Calculated properties

r2SCAN with HSE06 band edges predicts that F on O's site in monazite-type BiPO4 [P21/c] (site 4e at 0.41 0.2 0.12, in the growth that favours it most) (remark: further charges may be stable) has a formation energy with Fermi level at valence band top (charge +1) of -2.91 eV and a formation energy with Fermi level at valence band top (charge -1) of 5.65 eV.
HSE06 predicts that a Cl–H defect pair (Cl_Se–H_i) in zinc-blende ZnSe (remark: Cl_Se–H_i(+2) is lower with its parts further apart) has a metastable transition level above valence band (+2/+1) of 1.72 eV and a metastable transition level below conduction band (+2/+1) of 0.70 eV.
r2SCAN with HSE06 band edges predicts that interstitial Y in LuY3O6 [C2] (in the growth that favours it most) (remark: further charges may be stable) has a formation energy with Fermi level at valence band top (charge +3) of -8.18 eV, a formation energy with Fermi level at valence band top (charge +2) of -4.27 eV, a formation energy with Fermi level at valence band top (charge +1) of 0.25 eV, a formation energy with Fermi level at valence band top (charge 0) of 4.68 eV, a formation energy with Fermi level at valence band top (charge -1) of 9.74 eV and a formation energy with Fermi level at valence band top (charge -2) of 14.87 eV.
r2SCAN+rVV10 with HSE06 band edges predicts that interstitial Se in SiSe2 [P21/c] (remark: further charges may be stable) has a zero phonon line (electron capture at charge +1) of 2.74 eV, a relaxation energy (electron capture at charge +1) of 0.20 eV, a mean phonon energy (electron capture at charge +1) of 38 meV, a lower bound on the Huang Rhys factor (electron capture at charge +1) of 5.2, a classical barrier to nonradiative capture (electron capture at charge +1) of 8.06 eV and an emission peak if radiative (electron capture at charge +1) of 2.54 eV.
r2SCAN+rVV10 gives NiO4F2(100) [Pca2_1] (terminated by O over O and O, from the bulk band edges) an ionization energy of 6.5 eV.
r2SCAN+rVV10 with HSE06 band edges predicts that N on Se's site in In2Se3 [Cc] (site 4a at 0.14 0.27 0.9, in the growth that favours it most) (remark: further charges may be stable) has a formation energy with Fermi level at valence band top (charge +1) of 3.48 eV, a formation energy with Fermi level at valence band top (charge 0) of 3.12 eV and a formation energy with Fermi level at valence band top (charge -1) of 3.50 eV.
HSE06 predicts that a Te vacancy (V_Te) in zinc-blende ZnTe (remark: v_Te can rearrange into a lower defect) has a metastable transition level above valence band (+2/+1) of 1.56 eV, a metastable transition level below conduction band (+2/+1) of 0.67 eV, a metastable transition level above valence band (+1/0) of 0.57 eV and a metastable transition level below conduction band (+1/0) of 1.67 eV.
HSE06 predicts that a Li atom occupying a Mg lattice site (Li_Mg) in GaScMgO4 [Imma] (remark: further charges may be stable) has a transition level above valence band (0/-1) of 0.87 eV and a transition level below conduction band (0/-1) of 3.90 eV.
r2SCAN with HSE06 band edges predicts that a Mg vacancy (V_Mg) in MgSr2H6 [P-3m1] (reservoirs: phases into which the host would decompose) (remark: further charges may be stable) has a formation energy with Fermi level in mid gap of 2.46 eV.
HSE06 gives BaTe2(001) [Pnma] (terminated by Te over Ba, from the bulk band edges) an ionization energy of 4.1 eV.
r2SCAN with HSE06 band edges predicts that an O vacancy (V_O) in AlSiO3 [P-31m] has an emission width at 300 K (electron capture at charge +1) of 0.82 eV.
HSE06 predicts that N on O's site in Y4Ga2O9 [P21/c] (site 4e at 0.32 0.73 0.39) has a transition level above valence band (+3/+2) of 1.05 eV, a transition level below conduction band (+3/+2) of 4.28 eV, a transition level above valence band (0/-1) of 2.19 eV and a transition level below conduction band (0/-1) of 3.15 eV.
HSE06 gives SrP3(20-3) [C2/m] (terminated by SrP5 over SrP, from the bulk band edges) an electron affinity of 3.3 eV.
r2SCAN with HSE06 band edges predicts that an O vacancy (V_O) in Ti3PbO7 [P2_1/m] (Wyckoff 2e, fractional coordinates (0.83, 0.25, 0.94), defect formation energy minimized over allowed chemical potentials) (remark: further charges may be stable) has a formation energy with Fermi level at valence band top (charge +2) of -3.31 eV, a formation energy with Fermi level at valence band top (charge +1) of -0.72 eV and a formation energy with Fermi level at valence band top (charge 0) of 1.78 eV.
r2SCAN+rVV10 gives KF·2H2O(110) [Pmc2_1] (terminated by H over 2 O) an outer atoms move out from slab middle (H) of 0.12 Å.
r2SCAN gives the (0001) surface of Rh3In2S2 [R-3m] (ending in half a plane of In over S) a surface energy of 0.7 J/m2.